Relaxed structures from a DFT study of Fe on Zn's site at the Se core of the 30° Shockley partial in ZnSe (F-43m)

They can include metastable forms and reference structures, such as a clean host or a free molecule. Learned potentials proposed many of the starting structures, and made any amorphous part.

The defect in the dipole's cell (FeSe288Zn287, charge +3, net moment 5 μB), relaxed in r2SCAN:
576
Lattice="21.4935 -19.6491 0.9503 20.2659 19.6491 -1.1305 0 0 16.0278" pbc="T T T"
Se 11.011 9.387 -0.541
Zn 27.234 10.238 -0.52
Se 27.234 12.679 -0.48
Se 15.693 6.124 -0.38
Zn 24.954 6.964 -0.411
Se 17.99 9.39 -0.376
Se 24.934 9.407 -0.427
Zn 13.337 10.193 -0.438
Zn 20.305 10.209 -0.373
Se 13.361 12.662 -0.434
Zn 15.691 13.465 -0.359
Zn 22.629 13.49 -0.379
Zn 22.721 3.681 -0.27
Se 22.66 6.127 -0.349
Zn 18.012 6.936 -0.346
Se 20.318 12.664 -0.348
Se 22.68 15.948 -0.302
Zn 18.08 16.76 -0.259
Se 25.237 -0.426 -0.077
Zn 20.597 0.406 -0.098
Zn 27.485 0.46 -0.1
Se 16.151 -3.691 0.129
Zn 25.425 -2.883 0.114
Se 30.206 -3.625 0.228
Se 13.915 -6.967 0.333
Zn 30.188 -6.125 0.321
Zn 11.547 -2.924 0.268
Zn 9.286 -6.197 0.525
Se 9.276 -3.753 0.581
Zn 32.559 -2.913 0.576
Se 37.242 -3.719 0.668
Zn 4.723 -2.866 0.77
Se 39.711 -0.427 0.824
Se 4.89 -0.408 0.937
Se 32.776 -0.419 0.864
Zn 37.425 0.416 0.866
Zn 2.58 0.433 0.993
Zn 9.455 0.4 0.954
Se 37.592 2.864 1.063
Zn 5.12 3.693 1.211
Zn 33.084 3.789 1.206
Se 33.067 6.206 1.272
Zn 30.743 0.664 1.406
Se 9.825 2.807 1.363
Zn 7.517 6.916 1.401
Se 30.755 3.03 1.453
Se 12.17 6.071 1.531
Zn 28.409 7.017 1.46
Se 28.405 9.446 1.471
Zn 26.08 13.483 1.542
Zn 12.197 3.596 1.578
Se 26.127 6.153 1.589
Zn 14.495 6.907 1.611
Se 14.498 9.372 1.573
Se 21.465 9.392 1.628
Zn 16.82 10.19 1.625
Zn 23.771 10.216 1.584
Se 16.845 12.652 1.644
Se 23.773 12.666 1.614
Se 16.946 2.852 1.72
Se 23.891 2.853 1.742
Zn 19.255 3.672 1.743
Zn 26.157 3.717 1.661
Se 19.182 6.121 1.664
Zn 21.49 6.942 1.653
Zn 19.164 13.475 1.661
Se 19.223 15.935 1.735
Zn 21.54 16.773 1.715
Se 14.831 -0.428 1.92
Se 21.766 -0.422 1.921
Se 28.704 -0.41 1.929
Zn 17.13 0.408 1.896
Zn 24.054 0.409 1.909
Se 24.273 -16.769 2.115
Zn 19.645 -15.944 2.14
Se 19.619 -3.683 2.08
Se 26.637 -3.675 2.139
Zn 14.977 -2.881 2.122
Zn 21.926 -2.873 2.073
Se 19.705 -13.494 2.211
Se 26.668 -13.503 2.23
Zn 22.023 -12.669 2.194
Se 22.042 -10.215 2.209
Zn 17.415 -9.395 2.247
Zn 24.362 -9.404 2.226
Se 17.38 -6.947 2.221
Se 24.354 -6.944 2.185
Zn 19.691 -6.136 2.171
Zn 26.675 -6.148 2.231
Zn 28.961 -2.895 2.187
Zn 15.122 -12.648 2.295
Se 29.023 -10.258 2.313
Se 15.102 -10.211 2.329
Se 31.357 -6.949 2.345
Zn 12.743 -6.151 2.334
Se 12.688 -3.707 2.283
Zn 31.341 -9.43 2.399
Zn 10.456 -9.408 2.478
Se 10.439 -6.971 2.522
Zn 33.694 -6.175 2.515
Se 33.742 -3.697 2.582
Zn 8.145 -2.923 2.608
Zn 36.095 -2.901 2.674
Se 5.837 -3.718 2.753
Se 8.315 -0.523 2.816
Zn 40.875 0.422 2.834
Se 36.249 -0.435 2.856
Zn 34 0.46 2.889
Se 1.413 -0.415 2.973
Zn 6.057 0.421 2.975
Zn 36.481 3.715 3.079
Se 6.293 2.854 3.215
Se 34.157 2.887 3.188
Zn 31.908 7.014 3.292
Zn 8.674 3.555 3.402
Se 8.682 6.05 3.408
Se 29.588 6.229 3.45
Zn 29.553 3.818 3.472
Zn 10.997 6.907 3.517
Se 11.009 9.382 3.465
Zn 27.231 10.232 3.489
Se 27.225 12.669 3.531
Se 13.412 2.827 3.622
Se 15.685 6.109 3.624
Zn 24.952 6.962 3.597
Se 17.988 9.383 3.63
Se 24.931 9.404 3.581
Zn 13.334 10.192 3.567
Zn 20.302 10.204 3.634
Se 13.361 12.662 3.573
Zn 15.691 13.466 3.647
Zn 22.627 13.487 3.629
Se 27.33 2.885 3.669
Zn 15.737 3.655 3.698
Zn 22.721 3.68 3.738
Se 22.658 6.125 3.659
Zn 18.004 6.927 3.66
Se 20.316 12.66 3.659
Se 22.676 15.943 3.706
Zn 18.082 16.762 3.747
Se 20.428 2.85 3.759
Se 11.338 -0.528 3.946
Se 18.293 -0.42 3.911
Se 25.236 -0.428 3.93
Zn 13.607 0.388 3.876
Zn 20.591 0.405 3.908
Zn 27.484 0.459 3.907
Se 20.785 -16.777 4.133
Zn 23.11 -15.942 4.12
Se 16.142 -3.686 4.131
Se 23.112 -3.684 4.09
Zn 18.444 -2.869 4.073
Zn 25.425 -2.885 4.122
Se 23.178 -13.49 4.192
Zn 18.565 -12.666 4.223
Zn 25.502 -12.673 4.225
Se 18.567 -10.217 4.245
Se 25.532 -10.214 4.233
Zn 20.883 -9.401 4.213
Se 20.859 -6.947 4.178
Se 27.866 -6.939 4.249
Zn 16.212 -6.136 4.223
Zn 23.174 -6.142 4.181
Se 30.207 -3.624 4.235
Se 16.248 -13.491 4.287
Zn 13.939 -9.4 4.338
Zn 27.859 -9.413 4.298
Se 13.907 -6.959 4.329
Zn 30.189 -6.123 4.329
Zn 11.523 -2.905 4.32
Se 11.624 -10.206 4.464
Zn 9.269 -6.186 4.547
Se 9.246 -3.754 4.617
Zn 32.56 -2.912 4.583
Se 37.243 -3.718 4.674
Zn 4.719 -2.872 4.781
Se 39.716 -0.426 4.828
Se 4.853 -0.413 4.928
Se 32.776 -0.418 4.87
Zn 37.428 0.415 4.873
Zn 2.56 0.437 4.984
Se 37.594 2.863 5.07
Zn 5.107 3.7 5.205
Zn 33.084 3.79 5.212
Se 33.066 6.207 5.278
Zn 30.743 0.665 5.411
Zn 7.509 6.936 5.375
Se 9.904 2.793 5.458
Se 30.755 3.031 5.46
Se 12.189 6.111 5.54
Zn 28.408 7.014 5.467
Se 28.403 9.442 5.479
Zn 26.079 13.488 5.549
Zn 12.212 3.653 5.593
Se 26.126 6.151 5.596
Zn 14.512 6.924 5.616
Se 14.504 9.386 5.579
Se 21.463 9.391 5.636
Zn 16.826 10.197 5.631
Zn 23.769 10.217 5.592
Se 23.773 12.667 5.623
Se 16.934 2.85 5.721
Se 23.89 2.851 5.749
Zn 19.246 3.669 5.747
Zn 26.157 3.715 5.669
Se 19.179 6.118 5.671
Zn 21.487 6.94 5.66
Se 16.847 12.658 5.65
Zn 19.166 13.478 5.667
Se 19.223 15.937 5.742
Zn 21.54 16.777 5.721
Se 14.802 -0.425 5.907
Se 21.763 -0.423 5.926
Se 28.704 -0.41 5.935
Zn 10.279 0.359 5.883
Zn 17.109 0.406 5.886
Zn 24.052 0.408 5.915
Se 24.263 -16.766 6.12
Zn 19.648 -15.945 6.146
Se 19.615 -3.683 6.085
Se 26.638 -3.677 6.147
Zn 14.973 -2.87 6.127
Zn 21.923 -2.874 6.078
Se 19.707 -13.495 6.218
Se 26.663 -13.495 6.228
Zn 22.027 -12.671 6.2
Se 22.045 -10.216 6.216
Zn 24.365 -9.407 6.233
Se 17.377 -6.946 6.224
Se 24.355 -6.945 6.193
Zn 26.676 -6.15 6.241
Zn 19.688 -6.135 6.177
Zn 28.961 -2.896 6.195
Zn 15.121 -12.644 6.3
Se 15.099 -10.206 6.333
Se 29.021 -10.244 6.311
Zn 17.413 -9.394 6.252
Zn 12.744 -6.172 6.344
Se 12.697 -3.732 6.293
Zn 31.343 -9.43 6.404
Se 31.358 -6.948 6.352
Zn 10.454 -9.418 6.484
Se 10.441 -6.984 6.525
Zn 33.694 -6.175 6.521
Se 33.742 -3.697 6.589
Zn 8.138 -2.881 6.655
Zn 36.095 -2.901 6.68
Se 5.838 -3.712 6.764
Zn 40.877 0.421 6.843
Se 8.201 -0.448 6.895
Se 36.249 -0.434 6.861
Zn 5.967 0.475 6.946
Zn 33.999 0.46 6.894
Se 1.417 -0.412 6.981
Zn 36.481 3.715 7.084
Se 6.28 2.897 7.212
Se 34.157 2.887 7.193
Zn 31.909 7.012 7.3
Zn 8.659 3.673 7.372
Se 8.668 6.127 7.402
Zn 29.554 3.817 7.48
Se 29.589 6.227 7.457
Zn 11.004 6.918 7.526
Se 11.012 9.392 7.475
Zn 27.233 10.236 7.495
Se 27.231 12.675 7.536
Se 13.444 2.851 7.628
Se 15.692 6.123 7.633
Zn 24.952 6.962 7.603
Se 17.989 9.388 7.638
Se 24.933 9.405 7.587
Zn 13.337 10.195 7.576
Zn 20.304 10.207 7.641
Se 13.361 12.664 7.581
Zn 22.626 13.489 7.635
Se 27.331 2.884 7.676
Zn 15.761 3.674 7.71
Zn 22.718 3.679 7.744
Se 22.657 6.125 7.665
Zn 18.01 6.934 7.669
Se 20.316 12.663 7.666
Zn 15.691 13.467 7.655
Se 22.673 15.946 7.714
Se 20.424 2.849 7.763
Zn 18.079 16.761 7.754
Se 18.281 -0.418 7.909
Se 25.236 -0.427 7.935
Zn 13.709 0.43 7.927
Zn 20.583 0.404 7.909
Zn 27.485 0.459 7.914
Se 11.459 -0.459 7.991
Se 20.784 -16.777 8.142
Zn 23.108 -15.941 8.129
Se 16.139 -3.686 8.135
Se 23.112 -3.684 8.095
Zn 18.441 -2.866 8.078
Zn 25.424 -2.884 8.127
Se 23.18 -13.489 8.201
Zn 18.564 -12.666 8.227
Zn 25.508 -12.678 8.234
Se 18.566 -10.217 8.25
Se 25.533 -10.218 8.242
Zn 20.882 -9.401 8.218
Se 20.858 -6.947 8.183
Zn 16.213 -6.136 8.228
Zn 23.173 -6.142 8.186
Se 30.207 -3.625 8.243
Se 16.247 -13.491 8.291
Zn 13.94 -9.403 8.348
Zn 27.863 -9.424 8.31
Se 13.909 -6.961 8.343
Se 27.867 -6.946 8.259
Zn 30.189 -6.125 8.336
Zn 11.533 -2.884 8.288
Se 11.625 -10.208 8.472
Zn 9.281 -6.19 8.545
Se 9.272 -3.755 8.614
Zn 32.56 -2.913 8.59
Se 37.241 -3.718 8.681
Zn 4.714 -2.863 8.78
Se 39.71 -0.426 8.833
Se 4.85 -0.407 8.942
Se 32.777 -0.419 8.877
Zn 37.423 0.416 8.878
Zn 2.556 0.437 9.006
Zn 9.401 0.354 9.02
Se 37.591 2.864 9.076
Zn 5.107 3.699 9.215
Zn 33.085 3.788 9.219
Se 33.067 6.205 9.285
Zn 30.744 0.664 9.419
Se 9.815 2.787 9.378
Zn 7.512 6.92 9.411
Se 30.755 3.029 9.467
Se 12.167 6.063 9.544
Zn 28.409 7.015 9.473
Se 28.405 9.443 9.485
Zn 12.18 3.582 9.581
Se 26.127 6.152 9.603
Zn 14.49 6.902 9.623
Se 14.495 9.369 9.587
Se 21.464 9.391 9.642
Zn 16.818 10.188 9.638
Zn 23.769 10.215 9.598
Se 23.771 12.665 9.629
Zn 26.077 13.484 9.552
Se 16.945 2.851 9.731
Zn 26.157 3.715 9.675
Se 19.182 6.12 9.678
Zn 21.489 6.941 9.667
Se 16.842 12.65 9.658
Zn 19.161 13.474 9.675
Se 19.216 15.933 9.75
Zn 21.532 16.773 9.728
Se 23.89 2.852 9.755
Zn 19.254 3.671 9.757
Se 14.843 -0.428 9.945
Se 21.764 -0.422 9.926
Se 28.704 -0.41 9.942
Zn 17.139 0.408 9.911
Zn 24.052 0.408 9.919
Se 24.261 -16.766 10.131
Se 19.617 -3.683 10.088
Zn 14.98 -2.878 10.137
Zn 21.924 -2.873 10.083
Zn 19.644 -15.943 10.152
Se 19.705 -13.494 10.224
Se 26.663 -13.498 10.246
Zn 22.024 -12.669 10.204
Se 22.043 -10.214 10.222
Zn 24.362 -9.404 10.238
Se 17.379 -6.948 10.229
Se 24.354 -6.943 10.198
Zn 19.69 -6.136 10.182
Zn 26.675 -6.147 10.245
Se 26.637 -3.675 10.153
Zn 28.961 -2.895 10.201
Zn 15.123 -12.648 10.307
Se 29.022 -10.254 10.331
Se 15.102 -10.211 10.34
Zn 17.415 -9.396 10.258
Se 12.691 -3.709 10.293
Zn 31.341 -9.43 10.414
Se 31.357 -6.949 10.361
Zn 12.744 -6.154 10.35
Zn 10.457 -9.416 10.491
Se 10.444 -6.981 10.532
Zn 33.694 -6.175 10.529
Se 33.742 -3.697 10.597
Zn 8.13 -2.894 10.621
Zn 36.095 -2.901 10.688
Se 5.829 -3.718 10.766
Zn 40.863 0.423 10.849
Se 8.252 -0.503 10.918
Se 36.251 -0.434 10.87
Zn 34.001 0.46 10.903
Se 1.396 -0.415 10.988
Zn 6.01 0.409 10.973
Zn 36.481 3.715 11.093
Se 6.265 2.851 11.227
Se 34.157 2.887 11.202
Zn 31.909 7.01 11.306
Zn 8.633 3.561 11.361
Se 8.677 6.046 11.425
Zn 29.554 3.817 11.486
Se 29.588 6.227 11.464
Zn 10.996 6.899 11.525
Se 11.007 9.374 11.48
Zn 27.233 10.231 11.501
Se 27.227 12.67 11.542
Se 13.42 2.817 11.63
Se 15.684 6.107 11.637
Zn 24.954 6.962 11.61
Se 17.986 9.382 11.644
Se 24.932 9.404 11.594
Zn 13.332 10.187 11.58
Zn 20.301 10.203 11.647
Se 13.359 12.658 11.587
Zn 22.624 13.485 11.641
Se 27.33 2.885 11.683
Zn 15.745 3.655 11.709
Se 22.66 6.127 11.672
Zn 18.004 6.927 11.673
Se 20.313 12.659 11.673
Zn 15.689 13.464 11.661
Se 22.666 15.941 11.719
Se 20.432 2.851 11.771
Zn 22.724 3.681 11.751
Zn 18.079 16.761 11.763
Se 18.309 -0.42 11.923
Se 25.235 -0.427 11.942
Zn 13.674 0.388 11.931
Zn 20.604 0.406 11.92
Zn 27.483 0.459 11.92
Se 11.406 -0.53 12.022
Se 20.778 -16.776 12.149
Zn 23.101 -15.938 12.134
Se 16.151 -3.692 12.141
Se 23.111 -3.683 12.102
Zn 18.452 -2.87 12.085
Zn 25.424 -2.884 12.135
Se 23.173 -13.487 12.207
Zn 18.565 -12.666 12.236
Zn 25.497 -12.67 12.238
Se 25.529 -10.211 12.248
Zn 20.882 -9.401 12.226
Se 20.858 -6.947 12.19
Zn 16.218 -6.142 12.236
Zn 23.173 -6.142 12.193
Se 30.207 -3.623 12.25
Se 16.248 -13.491 12.3
Se 18.567 -10.217 12.258
Zn 27.856 -9.411 12.313
Se 13.912 -6.964 12.342
Se 27.865 -6.937 12.264
Zn 30.189 -6.123 12.343
Zn 11.549 -2.941 12.335
Zn 13.942 -9.405 12.352
Se 11.626 -10.21 12.478
Zn 9.275 -6.199 12.551
Se 9.261 -3.764 12.608
Zn 32.56 -2.912 12.597
Se 37.24 -3.72 12.689
Zn 4.706 -2.875 12.787
Se 39.714 -0.426 12.848
Se 4.82 -0.414 12.944
Se 32.776 -0.418 12.884
Zn 37.427 0.415 12.889
Zn 2.534 0.439 13.001
Se 37.592 2.863 13.085
Zn 5.094 3.706 13.212
Zn 33.084 3.789 13.226
Se 33.066 6.207 13.293
Zn 30.743 0.664 13.426
Zn 7.501 6.936 13.387
Se 9.907 2.758 13.461
Se 30.755 3.03 13.474
Zn 28.409 7.014 13.481
Se 28.404 9.443 13.493
Zn 12.254 3.637 13.61
Se 12.182 6.092 13.553
Se 26.127 6.152 13.61
Zn 14.51 6.916 13.629
Se 14.5 9.378 13.593
Se 21.465 9.393 13.649
Zn 16.823 10.193 13.645
Zn 23.771 10.218 13.605
Se 23.774 12.668 13.635
Zn 26.08 13.484 13.559
Se 16.945 2.852 13.733
Zn 26.158 3.716 13.683
Se 19.182 6.122 13.684
Zn 21.49 6.943 13.674
Se 16.845 12.654 13.664
Zn 19.164 13.476 13.681
Zn 21.538 16.776 13.738
Se 23.892 2.852 13.764
Zn 19.255 3.673 13.76
Se 19.221 15.936 13.757
Se 14.863 -0.434 13.933
Se 21.769 -0.422 13.941
Se 28.703 -0.41 13.949
Fe 10.232 0.35 13.863
Zn 17.155 0.411 13.909
Zn 24.056 0.409 13.929
Se 24.253 -16.764 14.136
Se 19.619 -3.683 14.1
Zn 15.002 -2.881 14.144
Zn 21.927 -2.873 14.092
Zn 19.646 -15.944 14.162
Se 19.705 -13.494 14.233
Se 26.657 -13.493 14.244
Zn 22.024 -12.669 14.216
Se 22.043 -10.215 14.231
Zn 24.363 -9.405 14.248
Se 17.38 -6.948 14.239
Se 24.354 -6.944 14.207
Zn 19.691 -6.136 14.191
Se 26.636 -3.675 14.161
Zn 28.96 -2.895 14.208
Zn 15.122 -12.646 14.315
Se 15.101 -10.209 14.348
Se 29.019 -10.245 14.325
Zn 17.415 -9.397 14.266
Zn 26.675 -6.148 14.256
Se 12.722 -3.744 14.31
Zn 31.342 -9.432 14.417
Se 31.357 -6.95 14.366
Zn 12.756 -6.188 14.361
Zn 10.457 -9.422 14.497
Se 10.447 -6.987 14.534
Zn 33.693 -6.177 14.535
Se 33.741 -3.698 14.603
Zn 8.142 -2.939 14.632
Zn 36.094 -2.902 14.695
Se 5.834 -3.712 14.769
Se 8.197 -0.463 14.831
Se 36.248 -0.435 14.877
Zn 40.877 0.421 14.864
Zn 5.93 0.486 14.939
Zn 33.999 0.46 14.91
Se 1.416 -0.413 15.008
Zn 36.48 3.715 15.1
Se 6.284 2.893 15.217
Se 34.157 2.887 15.209
Zn 31.909 7.013 15.315
Zn 8.653 3.674 15.399
Se 8.671 6.12 15.407
Zn 29.554 3.818 15.494
Se 29.589 6.228 15.472
Zn 11.008 6.916 15.542
Se 13.457 2.85 15.649
Se 27.331 2.885 15.691
Zn 15.778 3.677 15.724
Se 20.428 2.851 15.778
Se 11.469 -0.462 15.899
Se 18.299 -0.418 15.936
Zn 13.746 0.433 15.917
Zn 23.107 -15.941 16.148
Se 23.112 -3.683 16.111
Zn 18.452 -2.867 16.096
Se 20.783 -16.777 16.158
Se 23.178 -13.489 16.217
Zn 18.564 -12.666 16.243
Zn 20.881 -9.401 16.233
Se 20.858 -6.947 16.199
Zn 16.218 -6.141 16.245
Zn 23.173 -6.141 16.201
Se 16.247 -13.491 16.307
Zn 25.505 -12.678 16.252
Se 18.566 -10.217 16.266
Se 25.532 -10.218 16.257
Zn 27.861 -9.424 16.325
Se 27.866 -6.946 16.272
Zn 13.942 -9.408 16.364
Se 11.625 -10.206 16.489
